Computed values

- a free-standing (101) film of 6 cation layers cut from tetragonal (P42/nmc) HfO2, indexed on a 3.6 × 3.6 × 5.2 Å cell, bare, doped with 1 Y for Hf and 1 interstitial H per 45 Å² cell, dopants in the second cation layer: r2SCAN+rVV10 (remark: not checked against measurements; the doped film is only metastable) average effective coordination number of Y 7.8, mean Y–ligand bond length 2.345 Å, average Bader charge on the yttrium atoms 2.26 e, shortest d(Y–H) 2.71 Å, mean Δ(bond vector) far from dopants 0.02 Å